First-principles data

| crystal | symmetry | case | functional | remark | surface energy γ [J/m2] |
|---|---|---|---|---|---|
| rhombohedral Zn$_{16}$PdHf$_{15}$O$_{48}$ | R3 | (10-14) slab | r²SCAN | may be polar | 1.6 |